crystal & theory & remark & log10 of the forward rate constant in s⁻¹ (200 °C) & log10 of the forward rate constant in s⁻¹ (300 °C) & log10 of the forward rate constant in s⁻¹ (400 °C) & log10 of the backward rate constant in s⁻¹ (300 °C, per site at unit coverages) \\
\hline
CHCHCCO* → CHCHC* + CO* on Ru(10$\bar{1}$5) & harmonic transition-state theory on rev-vdW-DF2 & this method missed its lab check on barriers & 7.8 & 8.9 & 9.6 & -0.8 \\
bond scission of adsorbed CCN that gives C2* and N* on iridium (211) & harmonic transition-state theory on optB88-vdW//rev-vdW-DF2 & the same calculation in rev-vdW-DF2 missed its lab check on barriers & -3.7 & -0.8 & 1.2 & -6.8 \\